First-principles data

compound & space group & case & method & result \\
\hline
Pd3Ag2 & P4/mmm & +1% biaxial strain in the (001) plane & AM05 & mean density of states in a window of roughly ±0.2 eV centred on E$_F$ 0.875 states/eV per atom \\
Sc$_2$RuAlO$_6$ (scandium ruthenium aluminum oxide) & R$\bar{3}$ & - & WC & mean density of states in a window of roughly ±0.2 eV centred on E$_F$ 0.568 states/eV per atom; spin polarization around the Fermi energy -96.26 %; maximum local spin moment 0.731 Bohr magnetons \\
Co5Ni2 & I4/mmm & at 2 GPa & optPBE-vdW & mean density of states in a window of roughly ±0.2 eV centred on E$_F$ 1.082 states/eV per atom; spin polarization around the Fermi energy -72.65 %; maximum local spin moment 1.624 Bohr magnetons \\
Ta$_2$Mo$_3$C$_2$N$_3$ & P3m1 & - & vdW-DF3-opt2 & mean density of states in a window of roughly ±0.2 eV centred on E$_F$ 0.208 states/eV per atom \\